Simulation summary

LDA (VWN) predicts that Zr₄TiIn₃ (No. 139) has an electronic DOS in a window of about ±0.2 eV centered on the Fermi energy of 0.985 states/eV per atom.

HSE06 gives the (010) face of CuAlSeTe (No. 9) (4.1 Å film) a mean NN distance of 2.433 angstrom, a film thickness measured between the outermost atomic centers of 3.264 angstrom and a minimum nearest-neighbour distance of 2.355 angstrom.

r2SCAN gives an Ir-on-Ta substitution (IrTa) (next to 3 N and 3 O) in TaNO (No. 12) (1 in 12) a total spin magnetic moment of the cell of 2 Bohr magnetons and a largest local spin magnetic moment μ_spin of 0.748 Bohr magnetons.

SCAN+rVV10 gives Pt₂Cu (No. 139) an electronic DOS in a window of about ±0.2 eV centered on the Fermi energy of 1.165 states/eV per atom and an average Fermi velocity of 3.729 10⁵ m/s.

HSE06+D3 predicts that a two-dimensional structure of Zr₄SnSe₁₀ (No. 12) (1 layer) has a theoretical bandgap energy of 1.0 eV.

SOGGA gives Ag₅In₄ (No. 2) an electronic DOS in a window of about ±0.4 eV centered on the Fermi energy of 0.333 states/eV per atom.

r2SCAN+SOC predicts that Sr₄Cu₂Al₃ (No. 12) (remark: doubtful: it includes the strain energy of another functional's geometry) has a formation energy of -0.2 eV atom⁻¹.

r2SCAN predicts that the (101) face of La₂NiAl₄Ge₂ (No. 139) (4.1 Å film) has a mean NN distance of 2.597 angstrom, a film thickness measured between the outermost atomic centers of 2.701 angstrom and a minimum nearest-neighbour distance of 2.311 angstrom.

MACE-MPA-0 (machine-learned potential) gives a Se-on-P substitution (SeP) (site 1 of 4) in ordered InP₀.₅As₀.₅ (No. 8) (1 in 8) a substitution energy E_sub of -0.3 eV.

HSE06 gives a Ga-on-Ti substitution (GaTi) in MgTiF₆ (No. 148) (1 in 4) (remark: doubtful: the run may have ended in a false, metastable or unconverged electronic or spin state) a theoretical maximum bandgap in the neighbourhood of the Fermi energy of 6.298 eV and a theoretical HOMO-LUMO energy gap ΔE_HL of 0.000 eV.

r2SCAN gives neutral antisite Ir on the Pt sublattice (IrPt) (next to 8 Al and 4 Ir) in IrPt₂Al₃ (No. 139) (24-atom cell) an electronic DOS in a window of about ±0.4 eV centered on the Fermi energy of 0.204 states/eV per atom.

rVV10 gives a two-dimensional structure of BSe (No. 42) (1 layer) a m_h* (harmonic average over directions) of 0.216 m0.

TASK gives the (100) face of YScInN₃ (No. 129) (9.9 Å film) an ionization potential (IP) of 3.4 eV.

r2SCAN+SOC predicts that a Br-on-I substitution (BrI) (2-fold site) in a sheet of ScOI (25% Br) (remark: doubtful) has a CBM depth below vacuum of 3.8 eV.

LDA predicts that As substituting for Si (site 4 of 11) in Si11C (P3m1) (9.09% As) has an electronic DOS in a window of about ±0.4 eV centered on the Fermi energy of 0.274 states/eV per atom.

PBEsol gives the (101̄1) face of omega-phase Ti (20.5 Å film) an electronic DOS in a window of about ±0.2 eV centered on the Fermi energy of 1.205 states/eV per atom.